Computed values

- CH₃CHCHC adsorbed on RuAl(110) exposing both Al and Ru atoms: r²SCAN+rVV10//rev-vdW-DF2 (remark: the same calculation in rev-vdW-DF2 missed its lab check; the slab's lower magnetic state isn't used) reaction energy of formation from gaseous CH₄ and gaseous H₂ 3.42 eV
- beta-trisilicon tetranitride, Mg at the Si position next to Ti at the Si position, charge -1, spin 1/2, about C1 symmetry, nucleus: N with 2 Si at 1.74 Å and 1 Mg at 2.02 Å, with the most spin: hybrid DFT (HSE06) ¹⁴N isotropic hyperfine coupling constant 23.6 MHz, axial part b of the ¹⁴N hyperfine interaction (A∥ = a_iso + 2b) 36.0 MHz, ¹⁴N quadrupole coupling constant e²qQ/h 4.95 MHz, EFG asymmetry (Vxx − Vyy)/Vzz 0.70, spin-up minus spin-down electron count in the atom's Voronoi cell 0.744 electrons, Ns↑ − Ns↓ in the atom's PAW sphere 0.018 electrons
- wolfram (W) (space group #229), Ar in an interstitial position, under 1 bar of Ar, if no compound forms: RPBE on rescaled r²SCAN geometries (remark: not checked against measurements; the small cell strains the interstitial, raising its energy) log10 of the argon solubility (atoms per host atom) at 100 °C -213.0, log10 of the argon solubility (atoms per host atom) at 400 °C -121.1, log10 of the argon solubility (atoms per host atom) at 800 °C -78.4
- 5-layer stack of MoSe₂ in AbA BcB CaC AbA CaC stacking, sites lettered from the bottom, anions in capitals: DFT (LDA) (remark: not checked against measurements) energy of the valence band top measured from the vacuum level above -5.157 eV, conduction band minimum relative to the top vacuum level -4.381 eV
- InAl3As4 (space group P-43m), Cd on Al's site, an ordered alloy: DD-RSH-CAM (remark: may be too deep; this method missed its lab check) (0/1-) charge transition level above the VBM 0.39 eV, (0/1-) charge transition level below the CBM 1.86 eV
- cubic yttrium sesquioxide (space group #206), Si at the Y position next to an O vacancy, charge 0, spin 1/2, on the Y site with 6 O at a mean 2.28 Å, about C1 symmetry, nucleus: Y with 5 O at 2.21 to 2.32 Å, 3.22 Å from the atom with the most spin: hybrid DFT (HSE06) (remark: this charge is never the stable one; the isotropic part lacks core polarization) ⁸⁹Y principal hyperfine coupling constant (smallest in magnitude) 0.94 MHz, intermediate-magnitude principal component of A(⁸⁹Y) 5.79 MHz, ⁸⁹Y hyperfine A-tensor eigenvalue of largest magnitude 6.40 MHz
- homogeneous gas reaction Zn(C₂H₅)₂ + NH₂ → Zn(CH₃CH)(C₂H₅) + NH₃ (abstraction route): ωB97X-D3(BJ) ΔSr(T = 298 K, P = 1 bar) 14.7 J/(mol K), ΔZPVE from reactants to products 5.1 kJ mol⁻¹
- a shorted capacitor of polar (Pca21) Hf0.5Zr0.5O2 (111) between Pt(111) electrodes, 6 cation planes thick, ordered alloy, fcc Pt strained to fit the film, abrupt single-domain model, polarization counted from cubic fluorite, with W in place of all the outermost cations and 1 O added for each outermost cation at its top interface, polarized away from the top interface: r²SCAN+rVV10 (remark: not checked against measurements; an electrode reconstructed; the film became distorted at an interface) polarisation along the film normal at mid-thickness as a proportion of its bulk value 101 %
- gas-phase ligand exchange NiCp(NO) + AlCl3 → NiCl(NO) + AlCpCl2: PW6B95-D3(BJ)//ωB97X-D3(BJ) (remark: not checked against measurements; spin-contaminated; one step's saddle wasn't found in DFT) ΔHTS (298 K, singlet, step 1 of 2, vs. separated reactants) -34.7 kJ mol⁻¹
- Si2N2O (space group Cmc21), interstitial C, in the lowest form on its migration path: DFT (PBEsol) (remark: a rival form or path lies close; not checked against measurements) lowest eigenvalue of the elastic dipole tensor in charge state 0 (positive for lattice expansion) 2.4 eV, intermediate eigenvalue of the elastic dipole tensor in charge state 0 (positive for lattice expansion) 5.6 eV, highest principal component of the elastic dipole tensor, P_max (charge state 0, positive for expansion of the host) 9.6 eV
- tantalum(IV) carbide (TaC) (space group #225), Pd diffusion by exchange with a vacancy, on C's site, paired with a vacancy of C, rich limits set by the pure elements or spontaneous vacancies, ignoring other compounds: RPBE on r²SCAN geometries (remark: the same calculation in r2SCAN missed its lab check; diffusion in real samples may be far faster) Ea for diffusion, equilibrium cv, Ta-rich 2.93 eV, Ea for diffusion, equilibrium cv, C-rich 3.35 eV
- Q³ α-cristobalite SiO₂(101) surface (4.9 SiOH nm⁻²), band of the O-H stretch of hydrogen-bonded OH bonded to Hf and Si (one mode per cell) at the reacting site before the step O-HfCl3* + H2Se → O-HfCl2(SeH)* + HCl (earlier: HfCl4 binds at O-H and loses Cl as HCl), 1.6 nm² cell: rev-vdW-DF2 mean internuclear distance r of the bonds taking part in the stretch 0.990 Å
- O vacancy in the near-interface region of SiO₂ on polar-face GaN, 3.0 Å into the amorphous SiO2 from interface 1, the Ga face, (0001), of GaN against SiO2, total charge 0, reaction: among the atoms of Si-Si + HF, a step that breaks Ga-F, Si-Si and O-H and forms Ga-H, Si-F and Si-F: HISS + transition-state theory with a kT/h prefactor (remark: one path at one site in one model; a more direct path may be much lower; more than one step, with one saddle converged; not checked against measurements) log10 of the ZPE-corrected forward rate constant in s⁻¹ at 125 °C -5.4, log10 of the ZPE-corrected forward rate constant in s⁻¹ at 400 °C 2.3, log10 of the backward rate constant in s⁻¹, including ZPE correction, at 125 °C -22.4, log10 of the backward rate constant in s⁻¹, including ZPE correction, at 400 °C -7.7
- reaction CoCp2* → Co(cyclo[CCHCHCHCH])(Cp)* + H* on Co/Si-terminated CoSi(100) precovered with 10.2 H per nm², 1.56 nm² cell: r²SCAN+rVV10//rev-vdW-DF2 (remark: the same calculation in rev-vdW-DF2 missed its lab check on clean surfaces' barriers; the slab's lower magnetic state isn't used; it binds differently on the clean surface) transition-state destabilization relative to the clean surface, both energies referenced to the gas (positive = less stable) 0.47 eV
- In₂O₃:Ge (Ia-3, [Ge] = 4.8×10²⁰ cm⁻³, 1.56% of In sites), periodic array of neutral dopants, site beside 6 O, at the undoped r2SCAN lattice, site symmetry -3, no spin-orbit coupling: TASK on r²SCAN geometries (remark: not checked against measurements; another form is close in energy, and other methods may prefer it) EF − EC (rigid-band approximation, undoped host at the same electron concentration) 0.758 eV, g(EF) of the undoped host in the rigid-band model at equal electron concentration 1.1e+21 per eV per cm³
- gas-phase dissociative ionization e⁻ + PdCl2(tmeda) → PdCl(tmeda) + Cl⁺ + 2 e⁻, tmeda: tetramethylethylenediamine: ωB97M-V//ωB97X-D3(BJ) (remark: not checked against measurements) minimum energy thermochemically required for the reaction at 0 K 16.26 eV